Simulation summary

crystal	space group	case	method	nearest-neighbor F-Zr distance (charge state -1) [angstrom]
ordered Hf₀.₅Zr₀.₅O₂	P1̄	F interstitial defect, chemically ordered alloy	HSE06	2.18